Calculated properties

| compound | space group | case | theory | remark | result |
|---|---|---|---|---|---|
| Ta$_{12}$Ir$_{3}$Rh | Fm$\bar{3}$ | - | r²SCAN | - | D(E) averaged from about 0.4 eV below to about 0.4 eV above E$_{F}$ 0.509 states/eV per atom; mixing energy relative to Ta$_{3}$Ir and Ta$_{3}$Rh in the Pm$\bar{3}$n structure 0.267 meV/atom |
| RuCo$_{2}$Ni | P4/mmm | Au-on-Ru substitution (Au$_\text{Ru}$), 25% Au | PBEsol | - | D(E) averaged from about 0.4 eV below to about 0.4 eV above E$_{F}$ 1.479 states/eV per atom; spin polarisation in the vicinity of the Fermi level -8.25 %; net magnetic moment of the simulation cell (spin only) 12.53 Bohr magnetons; maximum site-projected spin moment 1.229 Bohr magnetons |
| Mg$_{5}$Al$_{9}$ | R$\bar{3}$m | neutral Al vacancy (V$_\text{Al}$) (site 3 of 3), 56-atom cell | BLYP | - | D(E) averaged from about 0.4 eV below to about 0.4 eV above E$_{F}$ 0.415 states/eV per atom |
| Ta6NbMo | Cmmm | neutral C interstitial, 32-atom cell | rev-vdW-DF2 | - | D(E) averaged from about 0.4 eV below to about 0.4 eV above E$_{F}$ 1.082 states/eV per atom |
| Sr$_{2}$Ni$_{2}$Pd$_{4}$Sn | C2 | - | HSE06 | - | D(E) averaged from about 0.4 eV below to about 0.4 eV above E$_{F}$ 0.282 states/eV per atom; mixing energy relative to Sr$_{2}$Pd$_{6}$Sn and Sr$_{2}$Ni$_{6}$Sn in the C2/m structure 17.77 meV/atom |
| YRhAuAg | Pmmm | Hg-on-Au substitution (Hg$_\text{Au}$), 1 in 8 | mTASK | doubtful | D(E) averaged from about 0.4 eV below to about 0.4 eV above E$_{F}$ 0.265 states/eV per atom |
| Zr$_{4}$AlN$_{2}$ | Cmcm | neutral O interstitial defect (O$_\text{i}$), 28-atom cell | PBEsol | doubtful: it relaxed to a cell whose proportions differ from the given one's by over 8% | D(E) averaged from about 0.4 eV below to about 0.4 eV above E$_{F}$ 0.388 states/eV per atom |
| ScRhCuAl | F$\bar{4}$3m | - | HSEsol | - | D(E) averaged from about 0.4 eV below to about 0.4 eV above E$_{F}$ 0.429 states/eV per atom |
| Y5Bi4S | I4/m | neutral Bi vacancy, 30-atom cell | r²SCAN | - | D(E) averaged from about 0.4 eV below to about 0.4 eV above E$_{F}$ 0.325 states/eV per atom |
| Mg$_{7}$In$_{2}$Ga | P3m1 | neutral In vacancy (V$_\text{In}$) (8-fold site), 40-atom cell | PBEsol | - | D(E) averaged from about 0.4 eV below to about 0.4 eV above E$_{F}$ 0.333 states/eV per atom |
| AgP$_{2}$VS$_{6}$ | - | two-dimensional crystal | LDA | not the ground state | D(E) averaged from about 0.4 eV below to about 0.4 eV above E$_{F}$ 0.344 states/eV per atom; spin polarisation in the vicinity of the Fermi level 14.24 %; maximum site-projected spin moment 0.761 Bohr magnetons |
| Hf$_{5}$Ga$_{6}$ | Cmmm | - | PBEsol | - | D(E) averaged from about 0.4 eV below to about 0.4 eV above E$_{F}$ 0.494 states/eV per atom |